1. Pt(001) on HfO2(001) (baddeleyite structure): r2SCAN+rVV10 spacing 1.53 Å
2. interface between CuPd (110) and Ca-terminated CaSnO3 (010): r2SCAN+rVV10 spacing 2.39 Å
3. interface between Pt (001) and polar orthorhombic hafnia-type ZrO2 (100): r2SCAN+rVV10 spacing 1.69 Å
4. Ir(001) on YVO4(100) (zircon structure): r2SCAN+rVV10 spacing 1.91 Å
5. interface between TiN (001) and Sr2TiO4 (001): r2SCAN+rVV10 spacing 2.19 Å
6. interface between Pt (111) and Sr-terminated SrVO3 (001): r2SCAN+rVV10 spacing 2.96 Å
7. Al(001) on C-ended MoC(0001) (tungsten carbide structure): r2SCAN+rVV10 spacing 1.04 Å
8. interface between Ni (111) and diamond-type C (001): r2SCAN+rVV10 spacing 1.61 Å
9. Pt(001) on YF3(010) (β-YF3 structure): r2SCAN+rVV10 spacing 2.44 Å
10. interface between Al (111) and bixbyite-type In2O3 (110): r2SCAN+rVV10 spacing 1.85 Å
11. interface between Au (001) and bixbyite-type In2O3 (110): r2SCAN+rVV10 spacing 2.24 Å
12. interface between Pt (001) and MgWO4 (−111): r2SCAN+rVV10 spacing 1.87 Å
13. Pt(001) on Sb2O3(100) (valentinite structure): r2SCAN+rVV10 spacing 2.00 Å
14. interface between Fe (110) and WO3 (010): r2SCAN+rVV10 spacing 0.77 Å
15. Al(001) on ZrO2(001) (baddeleyite structure): r2SCAN+rVV10 spacing 1.51 Å
16. interface between Ru (0001) and CaF2 (111): r2SCAN+rVV10 spacing 2.37 Å
17. interface between Sn (100) and baddeleyite-type ZrO2 (−111): r2SCAN+rVV10 spacing 2.37 Å
18. interface between Sn (100) and BaO (110): r2SCAN+rVV10 spacing 2.66 Å
19. interface between CuPd (110) and BaWO4 (101): r2SCAN+rVV10 spacing 2.17 Å
20. interface between Au (001) and Zr-terminated CaZrO3 (010): r2SCAN+rVV10 spacing 2.19 Å
21. interface between V (110) and CeO2 (111): r2SCAN+rVV10 spacing 1.25 Å
22. Rh(001) on ZrO2(001) (tetragonal zirconia structure): r2SCAN+rVV10 spacing 1.69 Å
23. interface between Ba (110) and AlN (10−10): r2SCAN+rVV10 spacing 2.30 Å
24. interface between Pt (111) and S-terminated Ti2SC (0001): r2SCAN+rVV10 spacing 2.25 Å